First-principles data

Calculations on CoNa3O2(100) (space group P42/mnm) (4.6 Å thick layer) with HISS yield a VBM depth below vacuum of 3.56 eV.

With DFT-r2SCAN, we obtain for the (010) surface of Ag2GeSTe2 (space group Cmc21) (3.6 Å film) a VBM depth below vacuum of 5.37 eV.

Calculations on NbScO4(010) (space group C2/c) (5.2 Å thick layer) with r2SCAN+D3(BJ)-ATM (remark: doubtful: the cells may differ in a second way, such as a distortion that only some of them made, so their differences needn't come from the stated change) yield a VBM depth below vacuum of 6.94 eV.

With HSE06+D3(BJ), we obtain for a sheet of BiSF (space group Pnma) (1 layer) a VBM depth below vacuum of 6.58 eV.

Calculations on KRb2At3(11-20) (space group P-3m1) (10.4 Å thick layer) with DFT-r2SCAN yield a VBM depth below vacuum of 5.31 eV.

With EV93, we obtain for Cd3SSeTe(010) (space group Cc) (3.8 Å thick layer) a VBM depth below vacuum of 5.18 eV.

With DFT-r2SCAN, we obtain for Cd2Pb2S3Te(010) (space group Cm) (8.2 Å thick layer) a VBM depth below vacuum of 5.17 eV.

Calculations on ZnGePAs(010) (space group Cc) (3.9 Å thick layer) with DFT-PBEsol yield a VBM depth below vacuum of 5.49 eV.

Calculations on a two-dimensional crystal of MgSb2F8 (space group C2/m) (thickness of 2 layers) with PBEsol+D3(BJ) yield a VBM depth below vacuum of 6.66 eV.

Calculations on a sheet of ZrSnS4 (space group Pmc21) (2 layers) with r2SCAN+D3(BJ) yield a VBM depth below vacuum of 6.92 eV.

Calculations on GaIn4P4Sb(100) (space group Imm2) (8.4 Å thick layer) with DFT-HSE06 yield a VBM depth below vacuum of 4.94 eV.

Calculations on SrLiP(11-20) (space group P-6m2) (6.4 Å thick layer) with r2SCAN+D4+SOC yield a VBM depth below vacuum of 3.25 eV.

With HISS+SOC, we obtain for the (10-10) surface of Na3Ba3As2Bi (space group P-62m) (21.2 Å film) a VBM depth below vacuum of 2.18 eV.

With HISS, we obtain for Se(S) in a sheet of ZrS2 (doped with 5.56% selenium) a VBM depth below vacuum of 7.49 eV.

Calculations on Ga3InN3As(010) (space group Cm) (8.7 Å thick layer) with DFT-HSE06 yield a VBM depth below vacuum of 5.33 eV.

With DFT-HSE06, we obtain for the (11-20) surface of BeZn3Se4 (space group R3m) (3.9 Å film) a VBM depth below vacuum of 6.60 eV.